{"formula": "tetragonal NbHfSr2O6", "sg": "P4/mmm", "xc": "DFT (r2SCAN)", "formation energy [eV atom⁻¹]": -3.4}